Computed values

| crystal | system | functional | remark | result |
|---|---|---|---|---|
| an isolated pair of neutral Mg and Pd atoms | lowest electronic state found, spin-unrestricted | scalar-relativistic CCSD(T) | unlike r2SCAN's | net unpaired electron count at an internuclear distance of 0.45 Å 0.00 |
| isolated B⁰–Tl⁰ atom pair | lowest electronic state found, spin-unrestricted | scalar-relativistic r2SCAN | - | net unpaired electron count at an internuclear distance of 1.8 Å 2; net unpaired electron count at an internuclear distance of 2 Å 2 |
| an isolated pair of neutral Br and Kr atoms | lowest electronic state found, spin-unrestricted | scalar-relativistic r2SCAN | - | net unpaired electron count at an internuclear distance of 1.3 Å 1; net unpaired electron count at an internuclear distance of 1.4 Å 1; net unpaired electron count at an internuclear distance of 1.5 Å 1; net unpaired electron count at an internuclear distance of 1.6 Å 1; net unpaired electron count at an internuclear distance of 1.8 Å 1; net unpaired electron count at an internuclear distance of 2 Å 1 |
| isolated N⁰–Y⁰ atom pair | lowest electronic state found, spin-unrestricted | scalar-relativistic r2SCAN | - | net unpaired electron count at an internuclear distance of 0.15 Å 2; net unpaired electron count at an internuclear distance of 0.2 Å 2; net unpaired electron count at an internuclear distance of 0.25 Å 4; net unpaired electron count at an internuclear distance of 0.3 Å 2; net unpaired electron count at an internuclear distance of 0.35 Å 2; net unpaired electron count at an internuclear distance of 0.4 Å 2 |
| an isolated pair of neutral O and P atoms | lowest electronic state found, spin-unrestricted | scalar-relativistic r2SCAN | - | net unpaired electron count at an internuclear distance of 0.8 Å 1; net unpaired electron count at an internuclear distance of 0.9 Å 1; net unpaired electron count at an internuclear distance of 1 Å 1; net unpaired electron count at an internuclear distance of 1.1 Å 1; net unpaired electron count at an internuclear distance of 1.2 Å 1; net unpaired electron count at an internuclear distance of 1.3 Å 1 |
| an isolated pair of neutral Xe and Hg atoms | lowest electronic state found, spin-unrestricted | scalar-relativistic r2SCAN | - | net unpaired electron count at an internuclear distance of 1.5 Å 0.00; net unpaired electron count at an internuclear distance of 1.6 Å 0.00; net unpaired electron count at an internuclear distance of 1.8 Å 0.00; net unpaired electron count at an internuclear distance of 2 Å 0.00; net unpaired electron count at an internuclear distance of 2.2 Å 0.00; net unpaired electron count at an internuclear distance of 2.4 Å 0.00 |
| an isolated pair of neutral N and Kr atoms | lowest electronic state found, spin-unrestricted | scalar-relativistic CCSD(T) | unlike r2SCAN's | net unpaired electron count at an internuclear distance of 0.3 Å 3 |
| isolated Si⁰–Cs⁰ atom pair | lowest electronic state found, spin-unrestricted | scalar-relativistic MP2 | unlike r2SCAN's | net unpaired electron count at an internuclear distance of 1.1 Å 1 |
| isolated Rb⁰–Sn⁰ atom pair | lowest electronic state found, spin-unrestricted | scalar-relativistic ωB97M-V | unlike r2SCAN's | net unpaired electron count at an internuclear distance of 0.4 Å 1; net unpaired electron count at an internuclear distance of 0.6 Å 3; net unpaired electron count at an internuclear distance of 0.7 Å 1 |
| isolated Br⁰–Nb⁰ atom pair | lowest electronic state found, spin-unrestricted | scalar-relativistic PBE0 | unlike r2SCAN's | net unpaired electron count at an internuclear distance of 0.3 Å 2; net unpaired electron count at an internuclear distance of 1.3 Å 2; net unpaired electron count at an internuclear distance of 1.4 Å 2; net unpaired electron count at an internuclear distance of 1.5 Å 2; net unpaired electron count at an internuclear distance of 1.6 Å 2 |
| isolated Mo⁰–I⁰ atom pair | lowest electronic state found, spin-unrestricted | scalar-relativistic r2SCAN | - | net unpaired electron count at an internuclear distance of 0.8 Å 1; net unpaired electron count at an internuclear distance of 0.9 Å 3; net unpaired electron count at an internuclear distance of 1 Å 3; net unpaired electron count at an internuclear distance of 1.1 Å 3; net unpaired electron count at an internuclear distance of 1.2 Å 3; net unpaired electron count at an internuclear distance of 1.3 Å 1 |
| isolated F⁰–La⁰ atom pair | lowest electronic state found, spin-unrestricted | scalar-relativistic Hartree-Fock | the basis may hold a barely bound electron too tightly; unlike r2SCAN's | net unpaired electron count at an internuclear distance of 0.35 Å 2 |
| an isolated pair of neutral Na and In atoms | lowest electronic state found, spin-unrestricted | scalar-relativistic Hartree-Fock | unlike r2SCAN's | net unpaired electron count at an internuclear distance of 0.45 Å 2 |
| isolated Be⁰–Si⁰ atom pair | lowest electronic state found, spin-unrestricted | scalar-relativistic ωB97M-V | unlike r2SCAN's | net unpaired electron count at an internuclear distance of 0.5 Å 0.00; net unpaired electron count at an internuclear distance of 1.2 Å 0.00 |
| isolated S⁰–K⁰ atom pair | lowest electronic state found, spin-unrestricted | scalar-relativistic r2SCAN | - | net unpaired electron count at an internuclear distance of 1 Å 1; net unpaired electron count at an internuclear distance of 1.1 Å 1; net unpaired electron count at an internuclear distance of 1.2 Å 1; net unpaired electron count at an internuclear distance of 1.3 Å 1; net unpaired electron count at an internuclear distance of 1.4 Å 1; net unpaired electron count at an internuclear distance of 1.5 Å 1 |
| isolated Br⁰–Ba⁰ atom pair | lowest electronic state found, spin-unrestricted | scalar-relativistic r2SCAN | - | net unpaired electron count at an internuclear distance of 0.8 Å 1; net unpaired electron count at an internuclear distance of 0.9 Å 1; net unpaired electron count at an internuclear distance of 1 Å 1; net unpaired electron count at an internuclear distance of 1.2 Å 3; net unpaired electron count at an internuclear distance of 1.3 Å 3; net unpaired electron count at an internuclear distance of 1.4 Å 3 |